At the r²SCAN+rVV10 level, a surface O atom (bonded to H and Si, and to Ti of the adsorbate; donating an H bond to O; 0.6 Å below the adsorbate-free surface's top heavy atom) beside intact adsorbed TiF4 on amorphous SiO$_2$ with 4.1 OH groups/nm² (adsorbed at an areal density of 0.69/nm²) (remark: one small patch, and a learned potential made the glass; the surface is metastable, as it has a lower form) shows a bond distance R(O–H) of 0.99 Å, a bond distance R(O–Si) of 1.63 Å, a r(O_surf–Ti_ads) of 2.27 Å and a d(H···O) of the donated H-bond of 1.62 Å.

At the r²SCAN+rVV10 level, a surface O atom (bonded to H and Hf, and to Zn of the adsorbate; 0.1 Å above the adsorbate-free surface's top heavy atom) beside the adsorbed product of the step O-H* + ZnEt2 → O-ZnEt* + C2H6 on hydroxylated monoclinic HfO2(-111), with 2.3 terminal OH and 2.3 bridging OH per nm² (coverage 0.76 per nm²) (remark: the product may have lower forms) shows a bond distance R(O–H) of 0.96 Å, a bond distance R(O–Hf) of 2.09 Å and a r(O_surf–Zn_ads) of 2.09 Å.

At the r²SCAN+rVV10 level, a surface O atom (bonded to H and 2 Al, and to Ti of the adsorbate; donating an H bond to O; 1.4 Å below the adsorbate-free surface's top heavy atom) beside intact adsorbed TiF4 on amorphous Al$_2$O$_3$ with 7.2 OH groups/nm² (adsorbed at an areal density of 0.90/nm²) (remark: one small patch, and a learned potential made the glass; the surface is metastable, as it has a lower form; partly dissociated, with a bond stretched by over 18%; a bond of the surface opens) shows a bond distance R(O–H) of 0.99 Å, a smallest bonded O–Al distance of 1.84 Å, a longest O–Al bond length of 1.91 Å, a r(O_surf–Ti_ads) of 2.34 Å and a d(H···O) of the donated H-bond of 1.79 Å.